Simulation summary

At the HSE06 level, Ag2CdGeSe4 (Pna21) (carriers: electrons) shows a me* (HSE06, lightest direction) of 0.12 m₀, a me* (HSE06, heaviest direction) of 0.13 m₀, an assured conduction-band density of states effective mass at the HSE06 level of 0.12 m₀, a HSE06 Fermi surface complexity factor for electrons of 0.9, an assured n-type complexity factor calculated with the HSE06 hybrid functional of 0.9 and a smallest HSE06 direct gap between the first and second conduction bands near the band edge of 1.11 eV.